Computed values

When the gas-phase reaction TaF4Cl → TaF4 + Cl is calculated with ωB97M(2)//PBE0-D3(BJ), the reaction enthalpy for bond cleavage at 298 K is 414.5 kJ mol⁻¹.
When [001](110) slip in cubic IrAl (#221) (ε⊥ = +3% (tension positive), energies as enthalpies at the resulting constant normal stress) is calculated with RPBE on r2SCAN geometries (remark: not checked against measurements), the unstable SFE with both in-plane and out-of-plane relaxation is 363 mJ/m².